Calculated properties

[r2SCAN+rVV10] wurtzite Al0.75Sc0.25N containing 16.7 at.% yttrium relative to total cations, (0001) film at +3% biaxial strain, one quasi-random Al28Sc12Y8N48 cell: density = 3.704 g/cc, effective frequency of polar phonons polarized perpendicular to c = 528 cm^-1, ω_eff,∥ of the polar phonons (∥ c) = 401 cm^-1
[ωB97M-V/SMD//B3LYP-D4] H2PO4⁻-promoted Si–O bond hydrolysis of the SiO2 cluster model Si(OH)F2-OSiH3 in water, 3 further explicit waters, etchant at 1 mol/L, associative path (remark: this method missed its lab check): in vacuo electronic energy contribution to the free energy of activation at 25 °C = -95.7 kJ/mol, continuum solvation contribution to ΔG‡ at 25 °C = 69.3 kJ/mol, ΔZPE‡ at 25 °C = 6.1 kJ/mol, thermal contribution to the activation enthalpy (excluding zero-point energy) at 25 °C = -2.1 kJ/mol, −TΔS‡ at 25 °C = 58.0 kJ/mol
[HSE] alpha-Al2O3 in R-3c, Cd on Al's site, net spin 1 μB at charge 0 and 0 μB at charge -1: (1-/0) thermodynamic transition level above the valence band edge = 1.30 eV, (1-/0) thermodynamic transition level below the conduction band edge = 6.82 eV
[r2SCAN-D4/SMD//B3LYP-D4] aqueous reaction H3PO4 + H8O6Si4 (SMILES O[Si]1(O)O[SiH2]O[SiH2]O[SiH2]O1) → Si(OH)2(OP(O)(OH)2)(OSiH2OSiH2OSiH2OH), undissociated molecules at 1 mol/L in pure water, no explicit solvent (remark: checked against only a few measurements): reaction free energy at 25 °C = 19.2 kJ/mol